Density: calculated and measured

tetragonal SrZrO3 (I4/mcm): calculated: DFT (PBE) 5.316 g/cm³; hybrid DFT (HSE06) 5.432 g/cm³; DFT (r2SCAN) 5.41 g/cm³; DFT (PBEsol) 5.481 g/cm³ | lab: 5.3 g/cm³ (tetragonal perovskite, 1173 K, theoretical density)
ThSi2-type USi2: calculated: DFT (r2SCAN) 8.71 g/cm³; DFT (PBEsol) 9.435 g/cm³; DFT (PBE) 9.02 g/cm³ | lab: 8.98 g/cm³ (body-centred tetragonal, theoretical density)
RbMnO4 (Pnma): calculated: hybrid DFT (HSE06) 3.085 g/cm³; DFT (r2SCAN) 3.31 g/cm³ | lab: 3.24 g/cm³; 3.23 g/cm³ (298 K); 3.235 g/cm³ (283.55 K)
FeSb2 (Pnnm): calculated: r2SCAN+rVV10 7.99 g/cm³; DFT (r2SCAN) 7.84 g/cm³; DFT (PBE) 8.025 g/cm³; DFT (PBEsol) 8.588 g/cm³ | lab: 8.16 g/cm³ (loellingite, 298 K); 8.27 g/cm³ (seinajokite, marcasite type)
As4S3 (Pnma): calculated: HSE06+D3 3.86 g/cm³ | lab: 3.58 g/cm³ (dimorphite)
Li(NH3)BH4 (Pnma): calculated: r2SCAN+rVV10 0.74 g/cm³ | lab: 0.673 g/cm³ (powder)
ErMn2O5 (Pbam): calculated: r2SCAN+U 6.9 g/cm³; DFT (r2SCAN) 6.96 g/cm³; hybrid DFT (HSE06) 6.95 g/cm³ | lab: 6.81 g/cm³ (X-ray)
rhombohedral Sb2Te3 (R-3m): calculated: r2SCAN+U+rVV10 6.33 g/cm³; DFT (r2SCAN) 6.08 g/cm³; optB88-vdW 6.11 g/cm³; DFT (PBE) 6.04 g/cm³; HSE06+D3 6.478 g/cm³ | lab: 6.5 g/cm³ (rhombohedral); 6.44 g/cm³ (tetradymite); 6.47 g/cm³ (trigonal); 6.488 g/cm³
TeI (C2/m): calculated: r2SCAN+rVV10 5.25 g/cm³; r2SCAN+D4 5.12 g/cm³ | lab: 5.56 g/cm³ (β, single crystal, X-ray density, X-ray diffraction); 5.57 g/cm³ (β, single crystal, observed density, direct density measurement)
SrNb2O6 (P21/c): calculated: DFT (r2SCAN) 5.14 g/cm³; r2SCANh 5.17 g/cm³; hybrid DFT (HSE06) 5.16 g/cm³ | lab: 5.11 g/cm³ (monoclinic, 298 K); 5.174 g/cm³ (from XRD lattice parameters)
monoclinic Li2SnO3: calculated: r2SCANh 5.08 g/cm³; hybrid DFT (HSE06) 5.04 g/cm³; DFT (r2SCAN) 5.03 g/cm³ | lab: 4.98 g/cm³ (β, single crystal, X-ray density, X-ray diffraction)
NpAl3 (Pm-3m): calculated: DFT (r2SCAN) 6.8 g/cm³; DFT (PBEsol) 7.1 g/cm³ | lab: 6.817 g/cm³ (X-ray density)